Calculated properties

With ωB97M-V without VV10//ωB97X-D3(BJ), we obtain for gaseous NiF(acac) (name: (acetylacetonato)fluoronickel) (remark: not checked against measurements) a mean static electronic polarizability of 14.0 Å³.

Calculations on hydrogen interstitial defect in amorphous In-Ga-Zn oxide of metal composition In:Ga:Zn = 10:1:1 (177-atom cell, configuration 6, Fermi energy at the conduction band edge, ½H2 reference) with r²SCAN (remark: a learned potential made the glass; the activation energy is too high, to judge by measurements) yield a lowest formation energy plus long-range migration barrier (charge +1) of -0.34 eV.

Calculations on an In atom (with a share of the trapped electrons; neighbours O at 2.13, 2.18 and 2.34 Å; nearest metal Zn at 2.61 Å; 2.87 Å from the defect) at interstitial H (charge -1; as a hydroxyl; nearest metals In at 2.7 Å, In at 2.8 Å, In at 2.9 Å, Ga at 2.9 Å and Zn at 3.1 Å) in a-InGaZnO (In:Ga:Zn = 3:1:1) with LAK ΔSCF on r²SCAN geometries (remark: not checked against measurements; a learned potential made the glass; it may ionize in a larger cell; metals trap two of the electrons, and in HSE06 such forms are almost never as stable as charge +1; includes a lasting rearrangement of the glass; without the cell's charged background, about 0.2 eV higher per unit of positive charge) yield a core-level In 3d binding-energy shift (relative to its element's mean in the defect-free film) of -0.67 eV.

With r²SCAN+rVV10, we obtain for the reaction [C2H5S]* + Hf(NMe2)4 → NMe2* + [C2H5S]Hf(NMe2)3 (Hf(NMe2)4 = tetrakis(dimethylamido)hafnium) at a full inhibitor layer of ethanethiol (bound by EtSH → C2H5S* + ½ H2; 6.3 per nm²), less one molecule per cell, on bare Ru(0001) (1.57 nm² cell) (remark: not checked against measurements; from a constrained structure, not a true saddle) a transition-state energy (relative to the separated reactants) of 2.65 eV and an activation barrier (from the adsorbed state) of 3.31 eV.

Calculations on Cl at the Cu(111)/bilayer graphene coincidence interface (1 solute atom/0.66 nm², supercell matching 12:13 surface cells, rotation θ = 16.1°, ε(graphene) = -1.5%, -1.5%) with r²SCAN+rVV10 (remark: not checked against measurements; an idealized interface, with no sites tried inside the graphene) yield a segregation energy from a substitutional site in bulk Cu (negative if bound) (most stable site) of -2.37 eV.

With HSE06 on r²SCAN geometries, we obtain for slip by 1/2[1-10] on (111) in Ge (space group Fd-3m) (in the shuffle set, with 2×10²⁰ free holes per cm³) (remark: not checked against measurements; the cell has little or no gap) a unstable stacking fault energy (relaxed only along the normal) of 1596 mJ/m².

Calculations on gaseous POCl3 (name: phosphoryl chloride) with binary-encounter-Bethe (BEB) theory on Hartree-Fock orbitals with an ωB97M-V threshold (remark: not checked against measurements) yield a peak total electron-impact ionization cross section of 12.2 Å² and an electron energy at the peak of the ionization cross section of 79 eV.

With PBE0-D3(BJ) on r²SCAN+rVV10 geometries, we obtain for the reaction Si-C + CH3OH → Si-OCH3 + H-C of one molecule with one Si-C bond in hydrogenated amorphous silicon carbonitride (SiCN:H) with 39% H (modelled as Si36N22C28H54) (at one 1.89 Å bond picked for a low product, with the attacked Si bonded to 1 H, 1 N and 2 C, and the leaving C to 1 H and 3 Si at angles of 90°, 110° and 146° to the bond) (remark: not checked against measurements; the glass is a bond-switching model) an energy of the molecule beside the bond before it reacts (relative to the free gas and the empty glass) of -0.57 eV.

With RPBE, we obtain for an asymmetric Σ75 (3 -4 0)/(2 -11 10) coincidence site lattice boundary of 52.2° misorientation in CsCl-type RuAl with Al substituted for Ru (antisite coverage 1.5 atoms/nm², most stable arrangement identified) (remark: not checked against measurements) a segregation energy from a substitutional site in bulk RuAl (negative if bound) (mean per antisite atom) of -1.18 eV.

Calculations on aluminum–titanium co-doped tetragonal ZrO2 (P42/nmc), on 12.5% and 6.25% of cation sites respectively, with 3.12% of O sites vacant as compensation (relaxed lattice parameters and positions (zero stress), one Zr26Al4Ti2O62 SQS, no configurational averaging) with r²SCAN (remark: the same calculation in r2SCAN+rVV10 missed its lab check) yield an energy relative to the polar Pca21 phase of -49.3 meV per formula unit.

With r²SCAN+rVV10, we obtain for Zn-doped wurtzite Al0.67Sc0.33N with 12.5% cation substitution and compensating N vacancies on 4.17% of N sites (stress-free, Al26Sc16Zn6N46 SQS supercell, one configuration, monodomain) a clamped-ion piezoelectric constant e33 of -0.39 C/m², an internal-strain part of the piezoelectric constant e33 of 2.90 C/m² and a clamped-ion elastic constant C33 of 339 GPa.

Calculations on randomly placed Si atoms on Zr sites in ZrSi2 (space group Cmcm) (2.9 per 100 lattice sites, or 9% of the Zr sites) with GGA-PBEsol (remark: many defects may have changed form on relaxing) yield a typical distance from Zr to the nearest Zr of 3.55 Å, a typical distance from Zr to the nearest Si of 2.69 Å and a typical distance from Si to the nearest Si of 2.42 Å.